Au₃Ga₄La₂Pd (P4̄m2, #115); r²SCAN; elastic tensor component C11: 155 GPa; elastic tensor component C12: 58.4 GPa; elastic tensor component C13: 91.5 GPa; elastic tensor component C33: 134 GPa; elastic tensor component C44: 37.0 GPa; elastic tensor component C66: 22.5 GPa
C₄N₅Rb (P2₁/c, #14); r2SCAN shifted to the HSE06 gap; n∞: 1.69; high-frequency dielectric constant: 2.86; refractive index at a wavelength of 589 nm: 1.73; double refraction at long wavelengths: 0.401; optical birefringence at 589 nm: 0.443; Abbe's number: 24